Relaxed structures from a DFT study of Zn on Al's site in GaAl3P4 (P-43m)

They can include metastable forms and reference structures, such as a clean host or a free molecule. Learned potentials proposed many of the starting structures, and made any amorphous part.

A periodic cell (Al17Ga6P24Zn, charge -1), relaxed in r2SCAN with forces of up to 0.19 eV/Å left:
48
Lattice="-5.4726 -5.4726 5.4726 -5.4726 5.4726 5.4726 -5.4726 0 -10.9453" pbc="T T T"
Al -8.197 0.003 -8.181
P -6.833 1.376 -6.851
P -9.58 -1.376 -6.836
Al -8.222 -2.764 -5.462
Ga -5.508 0.004 -5.482
Al -8.199 2.707 -5.484
P -9.586 -4.098 -4.096
P -12.305 -1.378 -4.094
P -6.854 -1.377 -4.096
P -9.581 1.365 -4.099
P -4.107 1.363 -4.111
Zn -10.947 -2.741 -2.742
Al -5.484 -2.735 -2.73
Al -8.226 -0.012 -2.714
Al -2.738 0.005 -2.737
Al -10.947 2.733 -2.735
P -6.856 -4.105 -1.368
P -15.039 -1.376 -1.376
P -9.586 -1.381 -1.379
P -4.107 -1.366 -1.366
P -12.313 1.364 -1.372
P -6.84 1.376 -1.371
P -9.579 4.109 -1.369
Al -8.227 -2.714 -0.01
Ga -16.386 0.004 0.009
Ga -10.925 -0.015 -0.017
Ga -5.475 0.008 0.007
Al -8.215 2.74 -0.003
P -12.314 -1.374 1.36
P -6.843 -1.37 1.376
P -1.368 -1.364 1.368
P -9.583 1.377 1.375
P -4.093 1.366 1.371
P -6.842 4.105 1.367
Al -10.945 -2.735 2.725
Al -5.478 -2.738 2.748
Al -13.695 0.004 2.709
Al -8.211 0.008 2.737
Al -5.463 2.739 2.731
P -6.845 -4.109 4.113
P -9.579 -1.37 4.099
P -6.837 1.378 4.097
Al -8.195 -2.714 5.485
Ga -10.947 0.007 5.468
Ga -5.493 -0.014 5.487
Al -8.205 2.74 5.474
P -9.581 1.376 6.843
Al -8.195 -0.011 8.188

A periodic cell (Al17Ga6P24Zn, charge +1), relaxed in r2SCAN with forces of up to 0.18 eV/Å left:
48
Lattice="-5.4726 -5.4726 5.4726 -5.4726 5.4726 5.4726 -5.4726 0 -10.9453" pbc="T T T"
Al -8.21 -0.013 -8.181
P -6.841 1.382 -6.857
Al -8.225 -2.752 -5.463
Ga -10.936 -0.009 -5.455
Ga -5.5 -0.015 -5.496
Al -8.193 2.713 -5.481
Ga -10.925 5.455 -5.451
P -9.572 -4.092 -4.088
P -6.853 -1.369 -4.106
P -12.308 -1.326 -4.068
P -9.577 1.387 -4.107
P -4.111 1.364 -4.118
Zn -10.954 -2.789 -2.751
Al -5.49 -2.74 -2.742
Al -8.196 0.014 -2.745
Al -2.738 -0.006 -2.736
Al -10.946 2.733 -2.737
P -15.038 -1.369 -1.365
P -4.114 -1.365 -1.379
P -9.578 -1.331 -1.401
P -12.317 1.389 -1.366
P -6.83 1.387 -1.369
P -9.574 4.112 -1.372
Al -8.233 -2.759 -0.034
Ga -10.957 -0.014 -0.024
Ga -5.469 -0.003 0.001
Al -8.207 2.734 -0.001
P -12.297 -1.377 1.363
P -6.863 -1.361 1.352
P -1.375 -1.361 1.373
P -9.577 1.378 1.37
P -4.102 1.359 1.381
P -6.835 4.107 1.379
Al -10.922 -2.742 2.739
Al -5.499 -2.746 2.738
Al -13.68 -0.018 2.711
Al -8.21 -0.003 2.738
Al -5.46 2.732 2.742
P -6.842 -4.108 4.124
P -9.558 -1.362 4.124
P -4.124 -1.377 4.107
P -12.32 1.361 4.092
P -6.842 1.38 4.104
Al -8.188 -2.75 5.514
Ga -10.954 -0.005 5.472
Al -8.214 2.736 5.473
P -9.594 1.388 6.839
Al -8.225 0.016 8.215

A periodic cell (Al17Ga6P24Zn, charge +3), relaxed in r2SCAN with forces of up to 0.16 eV/Å left:
48
Lattice="-5.4726 -5.4726 5.4726 -5.4726 5.4726 5.4726 -5.4726 0 -10.9453" pbc="T T T"
P -6.928 1.306 -6.79
Al -8.175 -2.542 -5.487
Ga -5.403 0.049 -5.536
Al -8.289 2.694 -5.456
P -6.666 -1.311 -4.141
P -9.637 1.346 -4.094
P -9.049 -3.429 -3.423
Al -8.135 0.021 -2.882
Al -2.759 -0.003 -2.778
Al -10.943 2.734 -2.723
Al -5.473 2.725 -2.728
Zn -11.406 -2.637 -2.627
P -9.222 -1.897 -1.928
P -4.075 -1.348 -1.363
P -6.867 1.34 -1.406
P -12.405 1.414 -1.363
P -9.578 4.095 -1.374
Al -8.116 -2.853 0.007
Ga -5.487 -0.013 -0.03
Al -8.184 2.737 -0.038
Ga -11.25 0.28 0.274
P -9.576 -4.071 1.347
P -6.869 -1.368 1.327
P -9.525 1.352 1.345
P -12.388 -1.376 1.39
P -1.429 -1.4 1.425
P -4.139 1.352 1.36
P -6.853 4.097 1.356
Al -5.507 -2.745 2.716
Al -8.203 -0.044 2.75
Al -10.866 2.749 2.745
Al -5.522 2.7 2.704
Al -2.819 -0.003 2.751
Al -13.61 -0.024 2.905
P -6.886 -4.082 4.088
P -9.563 -1.411 4.09
P -4.188 -1.356 4.11
P -12.134 1.326 4.147
P -6.878 1.369 4.095
P -4.115 4.083 4.096
Ga -5.807 5.174 5.204
Al -8.251 -2.756 5.5
Ga -10.87 -0.088 5.5
Ga -5.539 0.017 5.474
Al -8.244 2.706 5.471
P -6.938 -1.304 6.808
P -9.613 1.379 6.846
Al -8.283 0.025 8.194

A periodic cell (Al17Ga6P24Zn, atomic moments summing to 0.5 μB), relaxed in r2SCAN:
48
Lattice="-5.4726 -5.4726 5.4726 -5.4726 5.4726 5.4726 -5.4726 0 -10.9453" pbc="T T T"
Al -8.209 -0.005 -8.187
P -6.852 1.365 -6.843
Al -8.223 -2.751 -5.462
Ga -10.939 -0.005 -5.462
Ga -5.492 -0.006 -5.49
Al -8.197 2.719 -5.482
Ga -10.93 5.466 -5.458
P -9.568 -4.108 -4.102
P -6.849 -1.371 -4.104
P -12.311 -1.335 -4.084
P -9.577 1.381 -4.104
P -4.107 1.366 -4.111
Zn -10.947 -2.789 -2.739
Al -5.485 -2.737 -2.74
Al -8.203 0.012 -2.741
Al -2.738 0.001 -2.736
Al -10.948 2.735 -2.736
P -15.042 -1.371 -1.368
P -4.108 -1.37 -1.376
P -9.578 -1.334 -1.388
P -12.318 1.381 -1.368
P -6.836 1.379 -1.366
P -9.575 4.105 -1.374
Al -8.231 -2.746 -0.028
Ga -10.954 -0.006 -0.013
Ga -5.471 -0.004 0
Al -8.21 2.741 -0.001
P -12.306 -1.376 1.369
P -6.86 -1.367 1.359
P -1.374 -1.366 1.374
P -9.577 1.375 1.369
P -4.105 1.362 1.376
P -6.839 4.104 1.376
Al -10.934 -2.74 2.736
Al -5.488 -2.74 2.736
Al -13.685 -0.007 2.716
Al -8.211 0.006 2.737
Al -5.464 2.737 2.741
P -6.843 -4.105 4.113
P -9.562 -1.368 4.113
P -4.116 -1.378 4.103
P -12.316 1.361 4.098
P -6.843 1.375 4.105
Al -8.19 -2.743 5.503
Ga -10.948 -0.005 5.471
Al -8.211 2.74 5.475
P -9.586 1.379 6.838
Al -8.216 0.011 8.211

A periodic cell (Al17Ga6P24Zn, charge +2, atomic moments summing to 0.5 μB), relaxed in r2SCAN:
48
Lattice="-5.4726 -5.4726 5.4726 -5.4726 5.4726 5.4726 -5.4726 0 -10.9453" pbc="T T T"
P -6.894 -1.394 -9.518
P -6.936 1.315 -6.775
Al -8.176 -2.546 -5.458
Ga -5.399 0.055 -5.53
Al -8.287 2.689 -5.44
P -6.668 -1.313 -4.157
P -9.634 1.337 -4.075
P -9.171 -3.457 -3.464
Al -8.131 -0.017 -2.869
Al -2.761 0.001 -2.779
Al -10.939 2.736 -2.712
Al -5.477 2.723 -2.742
Zn -11.417 -2.617 -2.618
P -9.248 -1.898 -1.904
P -4.08 -1.354 -1.37
P -6.862 1.333 -1.406
P -12.4 1.416 -1.354
P -9.562 4.105 -1.382
Al -8.103 -2.846 -0.024
Ga -5.48 -0.01 -0.023
Al -8.181 2.737 -0.043
Ga -11.232 0.253 0.252
P -9.562 -4.066 1.336
P -6.86 -1.373 1.329
P -9.526 1.352 1.343
P -12.388 -1.381 1.386
P -4.131 1.353 1.361
P -6.847 4.097 1.359
Al -5.497 -2.735 2.716
Al -8.206 -0.044 2.738
Al -10.885 2.744 2.74
Al -5.517 2.701 2.709
Al -2.807 0.008 2.765
Al -13.61 0.015 2.882
P -6.881 -4.08 4.089
P -9.575 -1.409 4.081
P -4.175 -1.361 4.113
P -6.878 1.368 4.094
P -4.112 4.077 4.098
P -12.135 1.312 4.15
Ga -5.791 5.189 5.214
Al -8.257 -2.744 5.487
Ga -10.864 -0.073 5.507
Ga -5.534 0.012 5.475
Al -8.243 2.71 5.471
P -6.949 -1.307 6.793
P -9.6 1.375 6.86
Al -8.264 0.022 8.202

A periodic cell (Al17Ga6P24Zn, charge +1), relaxed in r2SCAN:
48
Lattice="-5.4726 -5.4726 5.4726 -5.4726 5.4726 5.4726 -5.4726 0 -10.9453" pbc="T T T"
P -6.889 -1.382 -9.505
P -6.953 1.323 -6.759
P -9.588 4.11 -6.811
Ga -5.398 0.058 -5.53
Al -8.18 -2.598 -5.391
Al -8.284 2.693 -5.423
P -6.663 -1.32 -4.166
P -9.625 1.334 -4.055
P -9.359 -3.574 -3.569
Al -8.134 -0.067 -2.853
Al -2.751 0.006 -2.778
Al -5.477 2.719 -2.757
Zn -11.423 -2.699 -2.703
Al -10.932 2.741 -2.697
P -9.319 -1.896 -1.902
P -4.072 -1.359 -1.375
P -6.853 1.325 -1.41
P -9.538 4.126 -1.399
P -12.387 1.417 -1.345
Al -8.108 -2.822 -0.076
Al -8.176 2.741 -0.055
Ga -5.47 -0.004 -0.016
Ga -11.178 0.172 0.176
P -9.542 -4.058 1.328
P -6.856 -1.371 1.325
P -9.521 1.343 1.321
P -12.378 -1.38 1.385
P -4.125 1.361 1.381
P -6.837 4.097 1.36
Al -5.497 -2.721 2.724
Al -8.203 -0.037 2.73
Al -10.886 2.735 2.725
Al -5.506 2.725 2.736
Al -2.807 0.001 2.796
Al -13.611 0.079 2.835
P -6.887 -4.068 4.097
P -9.582 -1.404 4.077
P -4.161 -1.381 4.139
P -12.133 1.314 4.142
P -6.866 1.366 4.098
Ga -5.741 5.291 5.309
Al -8.26 -2.726 5.491
Ga -10.866 -0.054 5.506
Ga -5.525 0.003 5.492
Al -8.228 2.719 5.476
P -6.973 -1.29 6.802
P -9.598 1.388 6.867
Al -8.259 0.036 8.218

A periodic cell (Al35Ga12P48Zn, charge -1), relaxed in r2SCAN:
96
Lattice="5.4726 10.9453 5.4726 5.4726 5.4726 -10.9453 -5.4726 10.9453 -5.4726" pbc="T T T"
Al 2.737 10.94 -13.678
Al 0.002 13.688 -13.681
Al 2.722 21.87 -13.66
P 1.367 15.055 -12.315
P 4.091 17.785 -12.32
Al 2.73 13.68 -10.953
Ga -0.028 16.429 -10.96
Al 2.721 19.173 -10.959
Al 2.753 8.228 -10.93
Ga 0.005 10.944 -10.945
Ga 5.448 10.927 -10.931
Al -2.734 13.678 -10.942
Ga 5.47 21.891 -10.946
P 4.106 9.571 -9.574
P 1.372 12.316 -9.575
P -1.369 15.041 -9.569
P 4.104 15.044 -9.579
P 1.37 17.784 -9.584
P 6.842 17.779 -9.572
P 4.108 20.518 -9.575
P 6.843 23.258 -9.573
Al 2.752 5.475 -8.182
Al 0.013 8.202 -8.209
Zn 5.473 8.202 -8.212
Al -2.73 10.937 -8.207
Al 2.75 10.924 -8.231
Al 0 13.673 -8.212
Al 5.472 13.67 -8.21
Al 2.73 16.413 -8.218
Al 0 19.148 -8.22
Al 5.474 19.154 -8.209
Al 2.738 21.886 -8.212
P 4.102 6.842 -6.847
P 1.377 9.57 -6.841
P 6.84 9.57 -6.845
P -1.364 12.312 -6.848
P 4.101 12.306 -6.846
P 1.369 15.044 -6.844
P 6.841 15.043 -6.841
P 4.103 17.78 -6.849
P 9.575 17.783 -6.836
P 1.368 20.517 -6.843
P 6.839 20.517 -6.845
P 4.103 23.258 -6.846
Ga 0.004 5.471 -5.468
Al -2.733 8.205 -5.472
Al 2.75 8.179 -5.484
Ga 0.004 10.937 -5.478
Ga 5.499 10.928 -5.488
Ga -5.443 10.954 -5.459
Al -2.749 13.651 -5.461
Al 2.739 13.67 -5.478
Al 8.217 13.682 -5.465
Ga -0.005 16.409 -5.472
Ga 5.48 16.419 -5.467
Al 2.74 19.148 -5.476
P 1.37 6.838 -4.093
P -1.361 9.568 -4.106
P 4.105 9.572 -4.112
P -4.102 12.312 -4.102
P 1.371 12.312 -4.101
P 6.844 12.317 -4.099
P -1.376 15.044 -4.106
P 4.103 15.042 -4.106
P 9.58 15.054 -4.104
P 1.371 17.783 -4.107
P 6.855 17.782 -4.1
P 4.107 20.514 -4.105
Al -2.75 10.948 -2.763
Al 0.001 2.729 -2.725
Al 2.731 5.457 -2.732
Al -0.003 8.2 -2.737
Al 2.738 10.93 -2.743
Al -0.01 13.675 -2.738
Al 5.474 13.676 -2.734
Al 2.737 16.41 -2.738
Al 0.005 19.148 -2.736
P 1.368 4.097 -1.361
P -1.373 6.845 -1.374
P 4.102 6.84 -1.374
P 1.367 9.571 -1.369
P 4.094 12.312 -1.373
P 1.368 15.043 -1.371
P 6.835 15.039 -1.365
P -1.37 17.791 -1.375
P 4.103 17.784 -1.374
P 1.374 20.511 -1.377
Al 2.731 8.198 0.002
Ga -0.007 10.946 -0.006
Ga 5.471 10.944 0
Al 2.733 13.676 0.004
P 1.37 6.833 1.37
P 4.104 9.57 1.367
P 6.844 12.31 1.372
P 4.104 15.042 1.37
Al 2.743 10.94 2.745

A periodic cell (Al35Ga12P48Zn, atomic moments summing to 0.6 μB), relaxed in r2SCAN:
96
Lattice="5.4726 10.9453 5.4726 5.4726 5.4726 -10.9453 -5.4726 10.9453 -5.4726" pbc="T T T"
P 1.36 17.767 -15.04
Al 0 13.681 -13.681
P 1.365 15.044 -12.312
P 4.095 17.785 -12.314
P 4.101 23.257 -12.314
Ga -0.014 16.429 -10.954
Al 2.722 19.176 -10.957
Al 2.754 8.232 -10.93
Ga 0.002 10.946 -10.95
Ga 5.446 10.937 -10.926
Al 2.733 13.682 -10.949
Ga 5.471 21.892 -10.939
P 4.107 9.562 -9.571
P 1.369 12.311 -9.575
P 6.837 12.305 -9.569
P -1.37 15.04 -9.565
P 4.102 15.048 -9.58
P 1.372 17.781 -9.577
P 6.839 17.786 -9.572
P 4.105 20.515 -9.577
Al 2.746 5.473 -8.199
Zn 5.476 8.22 -8.209
Al -2.736 10.941 -8.206
Al 2.753 10.932 -8.23
Al 8.194 10.931 -8.185
Al 0.001 13.677 -8.206
Al 5.474 13.686 -8.209
Al 2.735 16.417 -8.209
Al 0.004 19.151 -8.216
Al 5.474 19.164 -8.208
Al 2.742 21.887 -8.211
Al 8.205 21.887 -8.206
P 4.111 6.823 -6.854
P 1.374 9.568 -6.849
P 6.841 9.559 -6.846
P -1.376 12.313 -6.837
P 4.112 12.305 -6.85
P 1.368 15.044 -6.839
P 6.844 15.048 -6.838
P 4.105 17.79 -6.847
P 9.572 17.783 -6.841
P 1.368 20.52 -6.843
P 6.843 20.515 -6.84
P 4.098 23.262 -6.839
Al 2.734 2.738 -5.469
Ga 0.001 5.473 -5.472
Al -2.733 8.211 -5.473
Al 2.76 8.2 -5.494
Ga 0.005 10.945 -5.478
Ga 5.504 10.933 -5.491
Ga -5.459 10.955 -5.464
Al 2.742 13.672 -5.481
Al 8.213 13.682 -5.467
Ga -0.004 16.416 -5.468
Ga 5.474 16.421 -5.471
Al 2.737 19.153 -5.475
Al -2.759 13.674 -5.449
P 1.376 6.838 -4.107
P -1.357 9.57 -4.106
P 4.112 9.572 -4.111
P 1.373 12.311 -4.103
P 6.847 12.311 -4.101
P -1.373 15.042 -4.098
P 4.104 15.041 -4.109
P 9.58 15.045 -4.107
P 1.371 17.784 -4.104
P 6.85 17.783 -4.108
P 4.105 20.518 -4.106
Al -0.002 2.733 -2.729
Al 2.734 5.469 -2.732
Al 0.003 8.206 -2.737
Al -2.745 10.947 -2.748
Al 2.741 10.938 -2.742
Al -0.005 13.677 -2.732
Al 5.475 13.676 -2.741
Al 2.735 16.41 -2.738
Al -0.002 19.147 -2.734
Al 5.479 19.149 -2.741
P 1.36 4.101 -1.361
P -1.371 6.84 -1.375
P 4.102 6.841 -1.369
P 1.371 9.57 -1.37
P 4.1 12.314 -1.373
P 1.368 15.045 -1.367
P 6.833 15.04 -1.37
P 4.101 17.783 -1.375
P 1.367 20.511 -1.376
Al 2.731 8.201 0.007
Ga -0.001 10.95 -0.004
Ga 5.47 10.944 -0.001
Al 2.734 13.679 0.003
P 4.103 9.569 1.37
P 6.84 12.309 1.372
P 4.104 15.045 1.37
P 1.374 17.789 1.368
Al 2.739 10.944 2.739

A periodic cell (Al17Ga6P24Zn, net moment 1 μB), relaxed in HSE06 with forces of up to 0.13 eV/Å left:
48
Lattice="-5.4726 -5.4726 5.4726 -5.4726 5.4726 5.4726 -5.4726 0 -10.9453" pbc="T T T"
Al -8.21 -0.014 -8.182
P -6.861 1.358 -6.838
P -9.565 4.092 -6.848
Al -8.223 -2.753 -5.466
Ga -10.938 0.006 -5.467
Ga -5.503 -0.012 -5.484
Al -8.198 2.718 -5.48
P -9.556 -4.112 -4.101
P -6.856 -1.382 -4.096
P -12.317 -1.317 -4.086
P -9.579 1.385 -4.102
P -4.108 1.357 -4.116
Zn -10.951 -2.799 -2.739
Al -5.485 -2.739 -2.735
Al -8.198 0.022 -2.748
Al -2.738 0.002 -2.736
Al -10.946 2.743 -2.737
P -4.107 -1.37 -1.374
P -9.57 -1.318 -1.382
P -12.316 1.387 -1.374
P -6.832 1.383 -1.37
P -9.575 4.107 -1.369
Al -8.231 -2.754 -0.027
Ga -16.391 -0.01 0.013
Ga -10.96 0.005 -0.009
Ga -5.469 0.003 0
Al -8.211 2.74 -0.003
P -12.298 -1.384 1.366
P -6.862 -1.367 1.353
P -1.373 -1.364 1.37
P -9.575 1.376 1.373
P -4.096 1.358 1.38
P -6.841 4.104 1.373
Al -10.924 -2.74 2.735
Al -5.498 -2.74 2.74
Al -13.682 -0.018 2.711
Al -8.21 0.004 2.737
Al -5.464 2.736 2.733
P -6.842 -4.114 4.12
P -9.56 -1.367 4.118
P -4.123 -1.383 4.106
P -12.323 1.357 4.092
P -6.845 1.379 4.099
Al -8.188 -2.747 5.503
Ga -10.95 0.001 5.471
Al -8.211 2.74 5.476
P -9.592 1.385 6.842
Al -8.223 0.022 8.215

A periodic cell (Al17Ga6P24Zn, charge -1), relaxed in HSE06:
48
Lattice="-5.4726 -5.4726 5.4726 -5.4726 5.4726 5.4726 -5.4726 0 -10.9453" pbc="T T T"
P -6.842 -1.366 -9.573
Al -8.205 0.002 -8.184
P -9.578 -1.378 -6.833
P -6.849 1.36 -6.84
Al -8.22 -2.764 -5.459
Ga -5.504 0.002 -5.48
Al -8.2 2.711 -5.485
P -9.575 -4.112 -4.104
P -6.853 -1.376 -4.094
P -9.577 1.368 -4.101
P -4.103 1.365 -4.107
Zn -10.948 -2.738 -2.738
Al -5.485 -2.737 -2.733
Al -8.224 -0.008 -2.716
Al -2.739 0.006 -2.735
Al -10.945 2.731 -2.738
P -6.854 -4.104 -1.369
P -9.571 -1.367 -1.364
P -4.106 -1.372 -1.37
P -12.314 1.37 -1.373
P -6.84 1.376 -1.369
P -9.578 4.105 -1.372
Al -8.223 -2.715 -0.007
Ga -16.388 0 0.006
Ga -10.929 -0.012 -0.014
Ga -5.472 0.005 0.005
Al -8.214 2.742 -0.002
P -12.314 -1.377 1.364
P -6.843 -1.369 1.378
P -9.579 1.378 1.375
P -4.095 1.37 1.368
P -6.842 4.105 1.371
Al -10.946 -2.737 2.726
Al -5.475 -2.734 2.747
Al -13.691 0.002 2.71
Al -8.21 0.01 2.737
Al -5.466 2.736 2.733
P -6.842 -4.108 4.107
P -9.579 -1.37 4.094
P -6.844 1.38 4.1
Al -8.198 -2.716 5.477
Ga -10.948 0.005 5.466
Ga -5.492 -0.011 5.485
Al -8.208 2.741 5.479
P -6.85 -1.368 6.835
P -9.582 1.375 6.845
Al -8.195 -0.008 8.189
P -9.567 -1.378 9.564

A periodic cell (Al17Ga6P24Zn, net moment 1 μB), relaxed in HSE06:
48
Lattice="-5.4726 -5.4726 5.4726 -5.4726 5.4726 5.4726 -5.4726 0 -10.9453" pbc="T T T"
Al -8.213 0.002 -8.188
P -6.849 1.347 -6.834
Al -8.188 -2.706 -5.488
Ga -5.495 -0.002 -5.467
Al -8.216 2.706 -5.472
P -9.504 -4.142 -4.141
P -6.837 -1.379 -4.08
P -9.591 1.364 -4.095
P -4.113 1.371 -4.109
Zn -11.033 -2.678 -2.673
Al -8.204 0.009 -2.732
Al -2.749 0.001 -2.741
Al -10.944 2.736 -2.731
P -6.838 -4.102 -1.358
P -15.039 -1.366 -1.363
P -9.517 -1.396 -1.382
P -4.101 -1.373 -1.366
P -12.31 1.352 -1.371
P -6.831 1.376 -1.372
P -9.582 4.1 -1.356
Al -8.195 -2.735 0.02
Ga -10.925 -0.026 -0.024
Ga -5.468 0.005 0.005
Ga -0.037 0.001 0.007
Al -8.203 2.732 -0.003
P -12.316 -1.374 1.347
P -6.825 -1.371 1.383
P -1.381 -1.375 1.379
P -9.567 1.361 1.364
P -4.096 1.373 1.38
P -6.848 4.106 1.372
Al -10.945 -2.731 2.732
Al -5.47 -2.75 2.747
Al -8.203 -0.003 2.736
Al -10.939 2.724 2.74
Al -5.478 2.742 2.736
Al -13.664 -0.019 2.771
P -6.859 -4.106 4.104
P -9.581 -1.367 4.093
P -4.117 -1.371 4.103
P -6.845 1.379 4.094
Al -8.223 -2.725 5.471
Ga -10.945 -0.007 5.472
Ga -5.491 0 5.474
Al -8.212 2.729 5.474
P -6.849 -1.376 6.811
P -9.58 1.364 6.843
Al -8.203 -0.008 8.191

A periodic cell (Al17Ga6P24Zn, charge +1), relaxed in HSE06 with forces of up to 0.13 eV/Å left:
48
Lattice="-5.4726 -5.4726 5.4726 -5.4726 5.4726 5.4726 -5.4726 0 -10.9453" pbc="T T T"
Al -8.218 -0.02 -8.189
P -6.863 1.361 -6.845
Al -8.223 -2.75 -5.465
Ga -10.928 0 -5.46
Ga -5.49 -0.018 -5.49
Al -8.194 2.72 -5.479
Ga -10.932 5.453 -5.455
P -9.554 -4.107 -4.096
P -6.852 -1.373 -4.108
P -12.324 -1.307 -4.078
P -9.574 1.392 -4.105
P -4.105 1.366 -4.112
Al -8.184 0.026 -2.756
Zn -10.956 -2.803 -2.745
Al -5.488 -2.74 -2.746
Al -2.739 -0.009 -2.734
Al -10.946 2.736 -2.739
P -15.038 -1.372 -1.365
P -4.112 -1.372 -1.381
P -9.561 -1.305 -1.391
P -12.319 1.393 -1.37
P -6.832 1.387 -1.364
P -9.574 4.105 -1.373
Al -8.229 -2.768 -0.036
Ga -10.969 -0.005 -0.017
Ga -5.466 -0.004 -0.001
Al -8.206 2.74 0.001
P -6.867 -1.361 1.348
P -12.298 -1.38 1.37
P -1.376 -1.364 1.374
P -9.571 1.377 1.369
P -4.108 1.361 1.383
P -6.836 4.106 1.382
Al -10.923 -2.745 2.741
Al -5.498 -2.743 2.734
Al -13.676 -0.025 2.72
Al -8.21 -0.002 2.737
Al -5.463 2.735 2.744
P -6.842 -4.104 4.118
P -9.556 -1.363 4.121
P -4.124 -1.379 4.107
P -12.314 1.359 4.088
P -6.847 1.38 4.106
Al -8.193 -2.76 5.51
Ga -10.952 -0.007 5.472
Al -8.216 2.739 5.475
P -9.595 1.389 6.837
Al -8.234 0.026 8.221

A periodic cell (Al17Ga6P24Zn, charge +1), relaxed in HSE06:
48
Lattice="-5.4726 -5.4726 5.4726 -5.4726 5.4726 5.4726 -5.4726 0 -10.9453" pbc="T T T"
P -6.842 -1.347 -9.563
P -9.57 -1.378 -6.839
P -6.905 1.393 -6.819
P -9.593 4.105 -6.823
Al -8.177 -2.735 -5.497
Ga -10.911 -0.015 -5.468
Ga -5.448 0.029 -5.487
Al -8.242 2.748 -5.449
P -9.521 -4.081 -4.123
P -6.825 -1.369 -4.128
P -9.593 1.364 -4.088
Al -8.174 0.013 -2.779
Zn -10.946 -2.826 -2.749
Al -2.737 -0.018 -2.734
Al -5.471 2.726 -2.743
Al -10.948 2.752 -2.737
P -4.101 -1.384 -1.366
P -12.299 1.363 -1.386
P -6.845 1.368 -1.37
P -9.58 4.121 -1.384
P -9.503 -1.327 -1.331
Al -8.183 -2.774 0.01
Ga -10.982 -0.013 -0.001
Ga -5.481 -0.014 -0.007
Al -8.213 2.747 -0.015
P -9.562 -4.104 1.377
P -12.323 -1.375 1.378
P -6.847 -1.374 1.37
P -9.564 1.359 1.356
P -4.129 1.362 1.365
P -6.842 4.092 1.371
Al -5.481 -2.738 2.741
Al -13.668 0.016 2.746
Al -8.211 -0.011 2.736
Al -2.755 0.014 2.727
Al -10.939 2.736 2.728
Al -5.481 2.734 2.745
P -6.854 -4.101 4.099
P -9.578 -1.379 4.096
P -12.291 1.364 4.107
P -6.856 1.357 4.121
Ga -5.493 -5.446 5.481
Al -8.239 -2.773 5.46
Ga -10.938 -0.013 5.476
Al -8.208 2.743 5.493
P -6.92 -1.338 6.814
P -9.585 1.372 6.847
Al -8.245 0.016 8.243

A periodic cell (Al17Ga6P24Zn, charge +3), relaxed in HSE06 with forces of up to 0.26 eV/Å left:
48
Lattice="-5.4726 -5.4726 5.4726 -5.4726 5.4726 5.4726 -5.4726 0 -10.9453" pbc="T T T"
P -6.945 1.293 -6.766
Al -8.164 -2.509 -5.545
Ga -5.405 0.047 -5.525
Al -8.303 2.692 -5.454
P -6.682 -1.328 -4.139
P -9.65 1.347 -4.096
P -8.899 -3.385 -3.398
Al -8.134 0.046 -2.898
Al -2.759 -0.004 -2.769
Al -10.947 2.736 -2.729
Al -5.475 2.727 -2.727
Zn -11.432 -2.618 -2.604
P -9.163 -1.919 -1.927
P -4.075 -1.351 -1.359
P -6.875 1.343 -1.407
P -12.406 1.412 -1.375
P -9.587 4.088 -1.369
Al -8.1 -2.879 0.045
Ga -5.486 -0.009 -0.034
Al -8.191 2.734 -0.033
Ga -11.271 0.31 0.302
P -6.866 -1.365 1.331
P -9.582 -4.083 1.36
P -12.387 -1.396 1.38
P -1.432 -1.399 1.432
P -9.529 1.36 1.362
P -4.153 1.356 1.354
P -6.864 4.099 1.351
Al -5.506 -2.748 2.709
Al -8.212 -0.05 2.749
Al -2.822 0.016 2.74
Al -5.53 2.702 2.696
Al -10.861 2.756 2.759
Al -13.589 -0.067 2.919
P -6.886 -4.077 4.085
P -9.563 -1.424 4.086
P -4.202 -1.339 4.093
P -12.138 1.318 4.147
P -6.894 1.377 4.084
P -4.118 4.069 4.082
Ga -5.822 5.153 5.181
Al -8.256 -2.758 5.497
Ga -10.857 -0.096 5.504
Ga -5.553 0.03 5.46
Al -8.247 2.708 5.476
P -6.943 -1.3 6.79
P -9.61 1.375 6.849
Al -8.286 0.019 8.189

A periodic cell (Al17Ga6P24Zn, charge +2, net moment 1 μB), relaxed in HSE06 with forces of up to 0.10 eV/Å left:
48
Lattice="-5.4726 -5.4726 5.4726 -5.4726 5.4726 5.4726 -5.4726 0 -10.9453" pbc="T T T"
P -6.901 -1.397 -9.507
P -6.94 1.303 -6.77
Al -8.172 -2.536 -5.471
Ga -5.394 0.062 -5.519
Al -8.297 2.677 -5.441
P -6.667 -1.319 -4.157
P -9.64 1.334 -4.069
P -9.127 -3.448 -3.452
Al -8.125 -0.012 -2.875
Al -2.759 -0.001 -2.779
Al -10.942 2.733 -2.712
Al -5.487 2.725 -2.741
Zn -11.416 -2.611 -2.609
P -9.225 -1.9 -1.903
P -4.074 -1.361 -1.372
P -6.869 1.336 -1.404
P -12.409 1.413 -1.362
P -9.571 4.107 -1.384
Al -8.093 -2.852 -0.014
Ga -5.479 -0.011 -0.032
Al -8.187 2.742 -0.047
Ga -11.245 0.269 0.266
P -6.862 -1.363 1.328
P -9.519 1.355 1.346
P -9.558 -4.057 1.35
P -12.397 -1.389 1.378
P -4.14 1.351 1.359
P -6.852 4.091 1.359
Al -5.507 -2.736 2.708
Al -8.21 -0.047 2.744
Al -10.882 2.741 2.742
Al -5.509 2.709 2.707
Al -2.817 0.012 2.765
Al -13.598 0.004 2.893
P -6.888 -4.074 4.088
P -9.575 -1.422 4.08
P -4.182 -1.367 4.104
P -6.875 1.374 4.081
P -4.107 4.081 4.1
P -12.129 1.308 4.156
Ga -5.807 5.179 5.206
Al -8.26 -2.745 5.495
Ga -10.856 -0.083 5.513
Ga -5.531 0.02 5.464
Al -8.237 2.707 5.468
P -6.944 -1.3 6.784
P -9.602 1.384 6.857
Al -8.27 0.021 8.19
